First-principles data

GGA-PBEsol predicts that N at the Σ9 (114)[1-10] symmetric tilt grain boundary in fcc Cu (one solute atom per 1.08 nm²) (remark: the same calculation in r2SCAN missed its lab check) has a segregation energy from an interstitial site in bulk Cu (negative if bound) (most stable site) of -0.54 eV.

r²SCAN+rVV10 predicts that O at the Cu(111)/bilayer graphene coincidence interface (one solute atom per 0.66 nm², matched at 12:13 surface cells, rotated by 16.1°, graphene strained by -1.5% and -1.5%) (remark: not checked against measurements; an idealized interface, with no sites tried inside the graphene) has a segregation energy from an interstitial site in bulk Cu (negative if bound) (most stable site) of -1.73 eV.

r2SCAN meta-GGA gives O at the Cu(111)/TaN(0001) coincidence interface with Ta-terminated WC-type TaN (substituting on the most open Cu site, one solute atom per 0.66 nm², matched at 4:3 surface cells, rotated by 30°, TaN strained by -0.6% and -0.6%) (remark: not checked against measurements; an idealized interface, with no sites tried inside the TaN; the solute relaxes over 1 Å off that site) a segregation energy from an interstitial site in bulk Cu (negative if bound) of -2.80 eV.

r2SCAN meta-GGA predicts that C at the coincidence interface of Cu(111) with N-terminated TiN(111) (most stable interstitial site, one solute atom per 0.66 nm², matched at 4:3 surface cells, rotated by 30°, TiN strained by -2.4% and -2.4%) (remark: not checked against measurements; an idealized interface, with no sites tried inside the TiN) has a segregation energy from an interstitial site in bulk Cu (negative if bound) of -0.02 eV.

r2SCAN meta-GGA gives O at the Cu(111)/N-terminated wurtzite AlN(000-1) coincidence interface (substituting for Cu 1.8 Å from the interface plane, one solute atom per 0.72 nm², matched at 13:9 surface cells, rotated by 13.9°, AlN strained by -2.2% and -2.2%) (remark: not checked against measurements; an idealized interface, with no sites tried inside the AlN; a lower, rearranged form isn't counted) a segregation energy from an interstitial site in bulk Cu (negative if bound) of -0.73 eV.